With PBEsol ΔSCF on HSE06 geometries, we obtain for a Si atom (bonded to 3 Si at 2.35 to 2.37 Å; 0.0 Å from the defect's centre; 0.6 Å into the Si from the interface) at a Si dangling bond (backed by three Si, a centre of the Pb family) (charge -1; 0.6 Å into the Si from the interface) in a stack of SiO2/Si(110) structure after nitridation (remark: atoms' shifts narrowly missed their lab check; one small model of the interface; the frozen core made Si's shifts 12% too large in test molecules) a Si 2p binding energy shift with respect to the average in the interior of defect-free silicon of -1.29 eV, an initial-state contribution to the Si 2p core-level shift relative to the mean line position inside the defect-free Si of -1.33 eV and a final-state relaxation part of the Si 2p chemical shift vs. the average line inside defect-free silicon of 0.04 eV.

Calculations on a substitutional Hf impurity in silicon-I (charge 0, atom: Si with 3 Si at 2.34 Å and 1 Hf at 2.59 Å, 2.6 Å from the defect) with HSE06 ΔSCF on r²SCAN geometries (remark: such values missed their lab check; one k-point can split like atoms by about 0.3 eV; the frozen core may make Si's shifts 10 to 20% too large) yield an EB(Si 2p) − EB(Si 2p, perfect crystal) of -0.68 eV.